First-principles data

| Crystal | System | Theory | Remark | Lasting energy change (of the relaxed slab holding the Ar and whatever left it, at rest, over the untouched slab and the free projectile) [eV] |
|---|---|---|---|---|
| Si(100)-(2×1), with one Br on each dimer atom | one impact of a neutral 25 eV Ar atom, incident along the normal, aimed at a point 0.1 Å from the middle of the widest gap between the top atoms, on a line that passes 1.90 Å from Si 1.2 Å below the top and 0.15 Å from Si 2.5 Å below the top, slab at 0 K | r2SCAN | not checked against measurements; the slab is thin for this impact; not converged with the k-mesh; one trajectory, not a mean | 11.31 |